a free-standing (111) film of 10 cation layers cut from monoclinic (P21/c) HfO2, bare | r2SCAN+rVV10 (remark: not checked against measurements) | mean cation Bader charge in cation layer 1 (counted from the surface, mean of both faces) 2.62 e | mean cation Bader charge in cation layer 2 (counted from the surface, mean of both faces) 2.65 e | mean cation Bader charge in cation layer 3 (counted from the surface, mean of both faces) 2.65 e | mean cation Bader charge in cation layer 4 (counted from the surface, mean of both faces) 2.65 e | mean cation Bader charge in cation layer 5 (counted from the surface, mean of both faces) 2.65 e
freestanding ZrO2 membrane with (100) faces and 8 cation layers, derived from the tetragonal P42/nmc polymorph, hkl in the 3.6 × 3.6 × 5.2 Å cell setting, 1 H2O/37 Å² adsorbed on each face | r2SCAN+rVV10 (remark: not checked against measurements; it may have no barrier to the lower form; only metastable) | mean cation Bader charge in cation layer 1 (counted from the surface, mean of both faces) 2.64 e | mean cation Bader charge in cation layer 2 (counted from the surface, mean of both faces) 2.69 e | mean cation Bader charge in cation layer 3 (counted from the surface, mean of both faces) 2.68 e | mean cation Bader charge in cation layer 4 (counted from the surface, mean of both faces) 2.69 e
unsupported 5-cation-layer Hf0.5Zr0.5O2 (001) slab cleaved from the antipolar Pbca phase, hkl relative to a 10.0 Å × 5.2 Å × 5.1 Å cell, alternating Hf and Zr cation planes, unpassivated | r2SCAN+rVV10 (remark: not checked against measurements) | mean cation Bader charge in cation layer 1 (counted from the surface, mean of both faces) 2.58 e | mean cation Bader charge in cation layer 2 (counted from the surface, mean of both faces) 2.67 e | mean cation Bader charge in cation layer 3 (counted from the surface, mean of both faces) 2.67 e